Calculated properties

Task: estimate the HSE06 result for tetragonal Ta2Si3C4Ge in #119.
Answer: theoretical bandgap 0.00 eV

Q: What does LDA give for InAlB2P4 in Pmm2 (at 7.5 GPa) (remark: doubtful: the gap is so narrow that the bands may be crossed or inverted)?
A: The theoretical bandgap is 0.01 eV.